{"compound": "gaseous La(OEt)3", "system": "name: triethoxolanthanum", "method": "G0W0@ωB97X-D3(BJ)//ωB97X-D3(BJ)", "remark": "not checked against measurements", "ionization energy of occupied level 7, counted from the highest, degenerate levels grouped [eV]": 14.7, "ionization energy of occupied level 8, counted from the highest, degenerate levels grouped [eV]": 14.9, "ionization energy of occupied level 9, counted from the highest, degenerate levels grouped [eV]": 15.4, "ionization energy of occupied level 10, counted from the highest, degenerate levels grouped [eV]": 19.4, "ionization energy of occupied level 11, counted from the highest, degenerate levels grouped [eV]": 23.0, "ionization energy of occupied level 12, counted from the highest, degenerate levels grouped [eV]": 25.0}